First-principles data

According to HSE06 (partly with r2SCAN force constants) + T-matrix and Boltzmann transport, interstitial Fe in beta-Si3N4 [P63/m] (neutral, 2 unpaired electrons, 1e20 defects/cm³, averaged over directions) (remark: the same calculation in r2SCAN missed its lab check; leaves out scattering by the defect's spin or reorientation; may not be converged in the phonon mesh; this method makes the pure crystal's conductivity far too high) has an added thermal resistivity at 300 K of 3.4 m K/kW.